| Compound | Symmetry | Case | Theory | Remark | Bulk modulus [GPa] |
|---|---|---|---|---|---|
| CrF₆Pb | I4/mmm, no. 139 | on the lattice of PbMoF6 | PBEsol | - | 37 |
| Au3VS3Te | R3m | - | r2SCAN | - | 34 |
| AuYZn | Pnma, no. 62 | - | PBEsol | - | 98 |
| Al₃CuNi₃ | R3m, no. 160 | - | EAM (force field) | doubtful: it relaxed to a cell whose proportions differ from the given one's by over 8% | 68 |
| La3Ru2Al3 | C2/m | - | PET-OMat-S (machine-learned potential) | - | 60 |
| Al₂OTi₆ | Fm-3m, no. 225 | - | SevenNet-0 (machine-learned potential) | - | 155 |
| C₃CrN₃Nb₅ | P3m1, no. 156 | - | PET-OMat-S (machine-learned potential) | - | 293 |
| Co₂Hf₂InIr₂Pb | P-4m2, no. 115 | - | PET-OMat-S (machine-learned potential) | - | 158 |
| Ga₂In₂N₇Sc₃ | R3m, no. 160 | - | MACE-MPA-0 (machine-learned potential) | - | 181 |
| CoHf₂Rh | P4/mmm, no. 123 | - | PBEsol | - | 187 |
| AlCl₄Hg₂In | Cm, no. 8 | - | r2SCAN | - | 9 |
| Ga4B3N7 | R3m | - | PET-OMAD-S (machine-learned potential) | - | 232 |
| AgCu₈NiPt₂ | P2/m, no. 10 | - | EAM (force field) | - | 128 |
| Co₂Fe₂Ga₂NiRh | P-4m2, no. 115 | - | PBEsol | - | 201 |
| Ca4ZnPb2 | R-3m | - | N12 | - | 31 |
| CdN₂Zr | I4₁/amd, no. 141 | - | r2SCAN | doubtful: two programs disagree under PBEsol | 183 |
| Mo₅Ti₃ | Im-3m, no. 229 | on the lattice of V3Mo5 | PBEsol | - | 262 |
| CoNiRuSi₆ | P3m1, no. 156 | - | MACE-MPA-0 (machine-learned potential) | - | 168 |
| Mg3HgS3Se | Amm2 | on the lattice of Cd3HgS3Se | PBEsol | - | 42 |
| AsCdGe₂HgP₃ | P1, no. 1 | - | PET-OMat-S (machine-learned potential) | - | 60 |
| Au₅InPd₆ | P2/m, no. 10 | - | MACE-MPA-0 (machine-learned potential) | - | 137 |
| Gd₂Mn₄Sn₄Y | Immm, no. 71 | - | PET-OMat-S (machine-learned potential) | not the ground state | 52 |
| C₁₄H₁₀B₂Cl₄O₄ | P-1, no. 2 | - | rVV10 | - | 13 |
| Ga₄MnRu₅ | P4/mmm, no. 123 | on the lattice of MnCo5Ga4 | PBEsol | - | 447 |